1. Ca2WSeO8 (space group I-4): PET-OMAD-S (machine-learned potential) G_Hill 36.84 GPa, Hill-averaged Young's modulus 96.50 GPa, highest Γ-point phonon frequency of the simulation cell 902.2 1/cm, mixing enthalpy with respect to I41/a CaWO4 and I41/a CaSeO4 -2.906 meV/atom, Poisson's ratio (Hill) 0.310, longitudinal wave velocity of the polycrystalline aggregate 5.073 km s⁻¹
2. CuCdInS3 (space group Cm): r2SCAN meta-GGA G_Hill 22.35 GPa, Hill-averaged Young's modulus 60.40 GPa, Poisson's ratio (Hill) 0.351, longitudinal wave velocity of the polycrystalline aggregate 4.534 km s⁻¹, transverse elastic wave velocity in the polycrystal 2.170 km s⁻¹
3. MnFe2Co3 (space group P2/m): PET-OMat-S (machine-learned potential) G_Hill 107.7 GPa, Hill-averaged Young's modulus 267.7 GPa, Poisson's ratio (Hill) 0.243, longitudinal wave velocity of the polycrystalline aggregate 5.890 km s⁻¹, transverse elastic wave velocity in the polycrystal 3.430 km s⁻¹, Debye temperature derived from elastic moduli 519.2 K
4. tetragonal SnCd4SiO8 (space group I-4, no. 82): MACE-MPA-0 (machine-learned potential) G_Hill 15.26 GPa, Hill-averaged Young's modulus 42.66 GPa, C11 83.69 GPa, C12 66.18 GPa, C13 58.19 GPa, C33 92.29 GPa
5. tetragonal AlGa2In2Sb5 (space group I-4m2, no. 119): PET-OMAD-S (machine-learned potential) G_Hill 22.91 GPa, Hill-averaged Young's modulus 58.60 GPa, C11 80.11 GPa, C12 16.54 GPa, C13 34.67 GPa, C33 65.29 GPa
6. tetragonal NiIrSrP2 (space group I-4m2, no. 119): MACE-MPA-0 (machine-learned potential) G_Hill 25.36 GPa, Hill-averaged Young's modulus 67.98 GPa, C11 151.3 GPa, C12 41.06 GPa, C13 49.92 GPa, C33 80.22 GPa
7. In2Al2P3Bi (space group Amm2): PET-OMat-S (machine-learned potential) G_Hill 29.60 GPa, Hill-averaged Young's modulus 75.44 GPa, Poisson's ratio (Hill) 0.274, longitudinal wave velocity of the polycrystalline aggregate 4.539 km s⁻¹, transverse elastic wave velocity in the polycrystal 2.531 km s⁻¹, Debye temperature derived from elastic moduli 282.1 K
8. monoclinic Al2Pt3Ni5 (space group Pm, no. 6): EAM (force field) G_Hill 42.92 GPa, Hill-averaged Young's modulus 118.0 GPa, highest Γ-point phonon frequency of the simulation cell 310.0 1/cm, mixing enthalpy with respect to I4/m Ni4Al and I4/m Pt4Al -80.13 meV/atom, Poisson's ratio (Hill) 0.375, longitudinal wave velocity of the polycrystalline aggregate 4.206 km s⁻¹